Si(111) with a monolayer of F (one on each outermost Si atom), etch step Cl2(g) → Cl (on a further Si) + Cl (on a further Si), with the surface's Si-Si and Si-Si parted, and Si-F formed (the first reaction of Cl2 near the Si-Si back bond of (*Si)SiF3; once the site has reacted with 2 F2), 1.15 nm² supercell | rev-vdW-DF2//r2SCAN+rVV10 (remark: r2SCAN+rVV10 missed its lab check on barriers; a ligand bridges two atoms, which the equation doesn't show; an adsorbed atom starts beneath the surface; another bond may react more easily) | activation energy of the reverse reaction: 1.29 eV